Calculated properties

RPBE on r2SCAN geometries run on Ru atom dissolved interstitially in amorphous Ti47N33O20, largest-void insertion with ionic relaxation, mean of the per-site values (remark: not checked against measurements; a learned potential made the glass) finished: solution energy referenced to bulk Ru = 1.81 eV
r2SCAN run on an extra K atom in amorphous W2N, relaxed from the largest voids, mean over sites (remark: not checked against measurements; a learned potential made the glass) finished: solution energy referenced to bulk K = 1.28 eV
optB86b-vdW on r2SCAN geometries run on zirconium carbide (ZrC) (Fm-3m, No. 225), ruthenium replacing zirconium, chemical-potential range limited by precipitation of the pure elements or by vacancies forming spontaneously, without other compounds as competing phases (remark: not checked against measurements) finished: solution energy of Ru under Zr-rich conditions, relative to bulk Ru = 3.41 eV, solution energy of Ru under C-rich conditions, relative to bulk Ru = 2.22 eV
optB86b-vdW on r2SCAN geometries run on Al3Sc (Pm-3m), Ru on Sc's site, rich limits set by the pure elements or spontaneous vacancies, ignoring other compounds (remark: not checked against measurements) finished: solution energy of Ru under Al-rich conditions, relative to bulk Ru = -0.27 eV, solution energy of Ru under Sc-rich conditions, relative to bulk Ru = 1.64 eV
optB86b-vdW on r2SCAN geometries run on WN (Pm-3m), Ti on W's site (remark: not checked against measurements) finished: Ti impurity formation energy, referenced to bulk Ti and bulk W = -1.40 eV
rev-vdW-DF2 on r2SCAN+rVV10 geometries run on amorphous SiO2 with one OH group to six Si (modelled as Si36O75H6), one Kr atom, at one cell's lowest site, centred 3.53 Å from the nearest atom of the undisturbed glass, closest contact Kr to O 3.55 Å (remark: not checked against measurements; the glass is a bond-switching model) finished: solution energy (relative to the free gas, negative if bound) = -0.33 eV
RPBE on r2SCAN geometries run on hafnium nitride (HfN) (Fm-3m, No. 225), aluminum replacing hafnium, chemical-potential range limited by precipitation of the pure elements or by vacancies forming spontaneously, without other compounds as competing phases (remark: not checked against measurements) finished: solution energy of Al under Hf-rich conditions, relative to bulk Al = 1.62 eV, solution energy of Al under N-rich conditions, relative to bulk Al = 0.85 eV
PBEsol on r2SCAN geometries run on an extra Ni atom in hydrogenated amorphous silicon carbonitride (SiCN:H) with 39% H, charge +2, Fermi level at mid-gap, mean over cells' lowest sites (remark: not checked against measurements; the glass is a bond-switching model; the glass settled further in some cells; this method may prefer other sites) finished: solution energy referenced to bulk Ni = 4.07 eV, insertion energy relative to an isolated Ni atom = -1.39 eV
PBEsol on r2SCAN geometries run on one extra Cu atom in organosilicate glass (SiCOH) with a 1:1 methyl:Si ratio, charge state +1, EF at midgap, averaged over the lowest-energy site of each cell (remark: not checked against measurements; the glass is a bond-switching model) finished: solution energy referenced to bulk Cu = 2.46 eV, insertion energy relative to an isolated Cu atom = -1.62 eV
PBEsol on r2SCAN geometries run on Ti-Al compound TiAl3 (I4/mmm, No. 139), molybdenum replacing aluminum, most stable of the symmetry-inequivalent sites, chemical-potential limits from the pure elements or the onset of spontaneous vacancies, other compounds neglected (remark: not checked against measurements) finished: solution energy of Mo under Ti-rich conditions, relative to bulk Mo = 0.44 eV, solution energy of Mo under Al-rich conditions, relative to bulk Mo = 0.98 eV
optB86b-vdW on r2SCAN geometries run on TiSi2 (Fddd), Pd on Ti's site (remark: not checked against measurements) finished: Pd impurity formation energy, referenced to bulk Pd and bulk Ti = 1.54 eV
HSE06 on r2SCAN geometries run on an extra Co atom in borosilicate glass with four B to 15 Si, charge 0, mean over cells' lowest sites (remark: not checked against measurements; the glass is a bond-switching model) finished: insertion energy relative to an isolated Co atom = -0.39 eV